Simulation summary

Calculations on the gas-phase dissociation GaMe2(NHMe) → GaMe(NHMe) + CH3 with CCSD(T)//ωB97X-D3(BJ) (remark: not checked against measurements) yield a bond dissociation energy at 0 K of 3.31 eV. Calculations on the reaction V(SH)(g) → V(g) + SH(g) with r2SCAN-D4//ωB97X-D3(BJ) (remark: not checked against measurements; a ground state's spin is unsure) yield a bond dissociation energy at 0 K of 3.81 eV.